Computed values

TASK gives O on As's site near the interface of Al2O3 on As-terminated In0.5Ga0.5As(001) (4.4 Å into the In0.5Ga0.5As from interface 1, the upper As-terminated (001) face of In0.5Ga0.5As against Al2O3) (remark: one site in one model; includes a wider rearrangement of the stack; the same calculation in HSE06 missed its lab check) a transition level above valence band of In0.5Ga0.5As (+1/-1) of 0.45 eV.